{"formula": "plutonium monosulfide", "sg": "Pm-3m, cubic", "xc": "PBEsol+SOC", "magnetic moment [Bohr magnetons per atom]": 2.7}
{"formula": "FeWCl7", "sg": "P1, triclinic", "xc": "vdW-DF2", "magnetic moment [Bohr magnetons per atom]": 0.3}
{"formula": "Ti3Pt4Bi4", "sg": "I-42m, tetragonal", "case": "biaxially strained by +2% in the (100) plane, cell otherwise fixed", "xc": "TASK", "calculated Eg^dir [eV]": 1.139}
{"formula": "C28H20N2O2S2", "sg": "P21/c, monoclinic", "case": "P = 0.5 GPa", "xc": "rVV10", "lowest q = 0 optical phonon frequency ν_opt (minus sign if imaginary) [cm-1]": 31.41}